{"formula": "ligand dissociation step on Ir(111) (SiH₃OC(CF₃)(CHC(CF₃)(O))* → hfac* + SiH₃*)", "case": "hfac: hexafluoroacetylacetonate", "xc": "harmonic transition-state theory on RPBE//rev-vdW-DF2", "remark": "the path may rise further; it probably has a faster way to split; only an estimate, as no saddle converged; further bonds break past the saddle; the reactant is unbound in this method, so this means little", "log10(k_1/s⁻¹), forward step, T = 200 °C": 7.7, "log10(k_1/s⁻¹), forward step, T = 300 °C": 8.5, "log10(k_1/s⁻¹), forward step, T = 400 °C": 9.0}
{"formula": "bond scission of adsorbed CF₃C(O)₂CC(CF₃)O that gives CF₃C(O)CC(CF₃)O* and O* on rhodium (100)", "xc": "harmonic transition-state theory on rev-vdW-DF2", "remark": "this method missed its lab check on barriers", "log10(k_1/s⁻¹), forward step, T = 200 °C": 11.4, "log10(k_1/s⁻¹), forward step, T = 300 °C": 11.7, "log10(k_1/s⁻¹), forward step, T = 400 °C": 12.0, "log10 k_b (s⁻¹ per site, unit coverages) at 300 °C": 2.4}